Simulation summary

With HSE06 hybrid DFT, we obtain for Zn6SeSTe4 (I222) a calculated band gap Eg of 1.20 eV.
Calculations on KTO (R3̄, rhombohedral) with TM yield a calculated band gap Eg of 4.70 eV. In the lab, KTaO3 (Pm-3m) shows a band gap of 3.6 eV (n-type).